{"compound": "elementary step MoOF* → MoF* + O* on C-covered Mo(110) with 8.9 preadsorbed C atoms per nm²", "system": "in-plane cell area 1.12 nm²", "method": "optB88-vdW//rev-vdW-DF2", "remark": "the same calculation in rev-vdW-DF2 missed its lab check on clean surfaces' barriers; the surface itself rearranges; the layer rearranges into a higher form than its reference, and a lower one may exist; an adsorbed state may be short-lived; the layer has a lower arrangement that the search missed; may include a further rebuilding of the surface", "barrier height from the adsorbed reactant to the transition state [eV]": 0.13}